When the gas-phase electron-impact dissociative ionization C3F6 + e⁻ → CF3CFCF⁺ (rearranged) + F + 2e⁻ (parent molecule: hexafluoropropene) is calculated with CCSD(T)//ωB97X-D3(BJ), the thermochemical threshold Eth(0 K) is 12.96 eV.
We ran B2GP-PLYP-D3(BJ)//ωB97X-D3(BJ) on the gas-phase ion-pair formation e⁻ + mmp → Me2CO⁺ + CH2OMe⁻ (rearranged) + e⁻ (parent molecule: 1-methoxy-2-methyl-2-propoxyl radical) (remark: not checked against measurements) and found that its thermochemical threshold Eth(0 K) is 7.71 eV.
We ran B2GP-PLYP-D3(BJ)//ωB97X-D3(BJ) on the gas-phase dissociative electron attachment e⁻ + CuHF → CuH + F⁻ (remark: not checked against measurements) and found that its thermochemical threshold Eth(0 K) is -0.52 eV.
We ran CCSD(T)//ωB97X-D3(BJ) on I⁻ formation from gaseous SeHI by electron-induced ion-pair dissociation, leaving SeH⁺ (remark: not checked against measurements) and found that its thermochemical threshold Eth(0 K) is 8.47 eV.